{"compound": "Ba2CoVO6", "space_group": "Pmm2, orthorhombic", "method": "PET-OMat-S (machine-learned potential)", "lowest optical phonon at the zone centre (negative if imaginary) [cm⁻¹]": -296.7}
{"compound": "CdZn3S4", "space_group": "P3m1", "system": "+1% biaxial strain in the (0001) plane", "method": "PET-OMAD-S (machine-learned potential)", "energy relative to the unstrained cell [meV/atom]": 1.641, "mean in-plane stress, positive in tension [GPa]": 1.284}
{"compound": "ZrTiPd2Sn2", "space_group": "P-4m2, tetragonal", "system": "at 6 gigapascals", "method": "r²SCAN", "lowest optical phonon at the zone centre (negative if imaginary) [cm⁻¹]": 106.7}
{"compound": "MgZnHgTe3", "space_group": "C2221", "method": "LDA", "remark": "doubtful: it includes the strain energy of another functional's geometry", "energy relative to the Imm2 order [meV/atom]": -0.561}
{"compound": "MnFe2Ni2", "space_group": "P4/mmm, tetragonal", "system": "-0.75% uniaxial strain parallel to [001]", "method": "GGA-PBE", "remark": "doubtful", "lattice constant a [Å]": 2.509, "lattice constant c [Å]": 17.84, "density [g/cm³]": 8.398, "mean distance to the nearest neighbour [Å]": 2.509, "shortest distance from Ni to its first shell of neighbours [Å]": 2.509, "longest distance from Ni to its first shell of neighbours [Å]": 2.521}
{"compound": "InScN2", "space_group": "P-4m2", "method": "GW (G0W0@PBE)", "calculated smallest direct gap [eV]": 2.558}
{"compound": "YBi2FeO6", "space_group": "R3, rhombohedral", "system": "cell parameters taken from LaBi2FeO6", "method": "PBE0", "net magnetic moment [μB per atom]": 0.50}
{"compound": "Ti2CO", "space_group": "R-3m, rhombohedral", "method": "GGA-PBEsol", "lattice constant a [Å]": 3.006, "lattice constant c [Å]": 15.02, "density [g/cm³]": 5.247, "mean distance to the nearest neighbour [Å]": 2.111, "shortest distance from C to its first shell of neighbours [Å]": 2.080, "longest distance from C to its first shell of neighbours [Å]": 2.080}